At the RPBE-D3//r2SCAN+rVV10 level, Hf(OtBu)4 adsorbed on β-Si3N4(0001) with 6.0 NH2 and 6.0 NH per nm² (coverage 0.67 per nm², intact) (remark: not checked against measurements) shows an electronic adsorption energy ΔE_ads, exothermic negative of -0.98 eV.
According to ωB97M-V//r2SCAN+rVV10, dicobalt hexacarbonyl tert-butylacetylene adsorbed on 4H-SiC(0001), with one H on each top Si atom (coverage 0.64 per nm², intact) (remark: not checked against measurements) has an electronic adsorption energy ΔE_ads, exothermic negative of -0.76 eV.
At the optB88-vdW//rev-vdW-DF2 level, AlCl2I adsorbed on Al-terminated Al3Ta(110) (remark: the same calculation in rev-vdW-DF2 missed its lab check) shows an adsorbate binding energy (negative = attractive) of -2.42 eV and an E_form using solid Al and HCl, HI and H2 gases as references of -5.59 eV.
At the RPBE-D3//r2SCAN+rVV10 level, Si(OEt)4 adsorbed on α-cristobalite SiO2(101) with 2.4 OSiMe3 and 2.4 OH per nm² (coverage 0.61 per nm², intact) (remark: not checked against measurements; one of several forms of this termination) shows an electronic adsorption energy ΔE_ads, exothermic negative of -0.78 eV.
At the ωB97M-V//r2SCAN+rVV10 level, NMe3 adsorbed on hydroxylated monoclinic ZrO2(-111), with 4.5 bridging OH per nm² (coverage 0.75 per nm², intact) (remark: not checked against measurements) shows an electronic adsorption energy ΔE_ads, exothermic negative of -1.24 eV.
At the rev-vdW-DF2 level, adsorbed CH3CH2CH2CH3 on Si-terminated CoSi2(111) (remark: this method missed its lab check) shows an adsorbate binding energy (negative = attractive) of -0.36 eV and an E_f (vs. CH4(g), H2(g)) of 1.59 eV.
At the r2SCAN+rVV10//rev-vdW-DF2 level, SiCl(CH3)3 adsorbed on Cu(111) (remark: the same calculation in rev-vdW-DF2 missed its lab check) shows an adsorbate binding energy (negative = attractive) of -0.59 eV and a ΔE_form (ref. CH4(g), SiH4(g), HCl(g), H2(g)) of -0.93 eV.
At the r2SCAN+rVV10 level, Cl2 on Si(111) terminated by one H atom per surface Si atom (coverage 0.87 per nm², intact) (remark: not checked against measurements; at best metastable, as a reacted form is lower in r2SCAN+rVV10) shows an electronic adsorption energy ΔE_ads, exothermic negative of -0.23 eV.
According to r2SCAN+rVV10//rev-vdW-DF2, HCOOH on the (111) surface of iridium precovered with 11.6 fluorine atoms per nm² (1.03 nm² cell) (remark: the same calculation in rev-vdW-DF2 missed its lab check on clean surfaces) has an adsorbate binding energy (negative = attractive) of -2.06 eV and a weakening of adsorption relative to the clean surface (positive if weaker) of -1.09 eV.
According to optB88-vdW//rev-vdW-DF2, Al(CH3CH(CH2)CH3)2(EtCp) adsorbed on Al/Ni-terminated NiAl(110) (remark: the same calculation in rev-vdW-DF2 missed its lab check; some starts fell apart, so it may be short-lived) has an adsorbate binding energy (negative = attractive) of -1.40 eV and a formation energy, ΔE_form, using solid Al, CH4 gas and H2 gas as references of 10.42 eV.
According to r2SCAN+rVV10, ZrCl4 adsorbed on chlorinated monoclinic HfO2(-111), with 2.3 terminal Cl and 6.9 bridging Cl per nm² (coverage 0.76 per nm², intact) (remark: not checked against measurements) has an electronic adsorption energy ΔE_ads, exothermic negative of -0.57 eV.
According to r2SCAN+rVV10//rev-vdW-DF2, adsorbed SiI4 on Si-terminated NbSi2(10-12) (remark: the same calculation in rev-vdW-DF2 missed its lab check; some starts fell apart, so it may be short-lived) has an adsorbate binding energy (negative = attractive) of -0.85 eV and a formation energy (gas-phase references: HI, SiH4, H2) of -3.61 eV.